Simulation summary

compound & space group & functional & V/N [A^3/atom] \\
\hline
MnNb2N3 & P6322 & r2SCAN & 10.5 \\
V3Fe3Sn4 & P4/mmm, tetragonal & r2SCAN & 18.1 \\
MnNbMo6S16 & P-6m2, hexagonal & r2SCAN & 18.8 \\
SrZr2VN5 & Imm2, orthorhombic & r2SCAN & 12.2 \\
Co2Sc2Se5 & I4/mmm, tetragonal & r2SCAN+rVV10 & 19.7 \\
FeZrF7 & P4_2/n, tetragonal & r2SCAN+U+rVV10 & 12.3 \\
NaV3S6 & P-1, triclinic & r2SCAN & 20.4 \\
LaCuZrN2 & P2_1/m, monoclinic & r2SCAN & 14.2 \\